| crystal | space group | method | E_f [eV atom⁻¹] |
|---|---|---|---|
| Cu4I2BrCl | I-42m | r2SCAN meta-GGA | -0.30 |